First-principles data

Q: What does PBEsol give for the band of the antisymmetric Si-Cl stretch of Cl bonded to Si (mixed with the skeletal bend at Si bonded to C, two Cl and O; one mode per cell) at the reacting site after the step O-H* + Si(nPr)Cl3 → O-Si(nPr)Cl2* + HCl on amorphous SiO2 surface carrying 4.1 × 10¹⁴ OH/cm² (cell area 1.5 nm²) (remark: one small patch, and a learned potential made the glass; the product may have lower forms)?
A: The mean length of the bonds involved in the stretch is 2.062 Å.

Q: What does r²SCAN+rVV10 give for the band of the symmetric Mo-O stretch of O bonded to Mo (one mode per cell) at the reacting site after the step N-H* + MoO2Cl2 → N-MoO2Cl* + HCl on (2×1)-reconstructed Si(100) surface with each dimer capped by one NH2 and one H and all NH2 on the same side of the row (cell area 1.2 nm²) (remark: the product may have lower forms)?
A: The mean length of the bonds involved in the stretch is 1.693 Å and the longitudinal Cartesian force constant between the bonded atoms is 48.2 eV/Å².

Q: What does PBEsol give for the band of the antisymmetric Hf-O stretch of O bonded to three Hf (mixed with the skeletal bend at Hf bonded to Br and six O; one mode per cell) at the reacting site after the step O-H* + HfBr4 → O-HfBr3* + HBr on hydroxylated m-HfO2(-111) (2.3 terminal OH and 2.3 μ-OH per nm²) (cell area 1.3 nm²) (remark: the product may have lower forms)?
A: The mean length of the bonds involved in the stretch is 2.014 Å.

Task: estimate the r²SCAN+rVV10 result for the band of the antisymmetric C-H stretch of CH3 bonded to Si (4 modes per cell) at the reacting site after the step N-H* + SiMe3Cl → N-SiMe2Cl* + CH4 on β-Si3N4(0001) with 6.0 NH2 and 6.0 NH per nm² (1.5 nm² cell) (remark: the product may have lower forms).
Answer: mean length of the bonds involved in the stretch 1.093 Å and longitudinal Cartesian force constant between the bonded atoms 30.2 eV/Å²